Calculated properties

| formula | case | functional | result |
|---|---|---|---|
| first transition state in the aqueous cleavage of the Si-H bond of Si(SiH3)2(OH)-H (a cluster model of silicon) by F⁻ with NH4⁺ | 3 further explicit waters, etchant at 1 mol/L, its parts already together, associative path; at this point: Si-F forms | ωB97M-V/SMD//B3LYP-D4 | Si-H Wiberg bond order (bond to the leaving group) 0.83; intrinsic atomic orbital charge on the central Si 0.75 e; intrinsic atomic orbital charge on the leaving H -0.25 e; Si-F Wiberg bond order (forming bond) 0.21 |
| second transition state in the aqueous cleavage of the Si-H bond of SiH(OH)2-H by HF2⁻ | 3 further explicit waters, etchant at 1 mol/L, associative path; at this point: Si-H breaks and H transfer | ωB97M-V/SMD//B3LYP-D4 | Si-H Wiberg bond order (bond to the leaving group) 0.35; intrinsic atomic orbital charge on the central Si 1.59 e; intrinsic atomic orbital charge on the leaving H -0.31 e |
| intermediate in the aqueous cleavage of the Si-H bond of SiH-H on an edge of a ten-atom cage cut from silicon and capped with H, as on a (100) face (a cluster model of silicon) by NH2O⁻ | 3 further explicit waters, etchant at 1 mol/L, associative path; at this point: adduct | ωB97M-V/SMD//B3LYP-D4 | Si-H Wiberg bond order (bond to the leaving group) 0.88; intrinsic atomic orbital charge on the central Si 0.53 e; intrinsic atomic orbital charge on the leaving H -0.17 e; Si-O Wiberg bond order (new bond) 0.38 |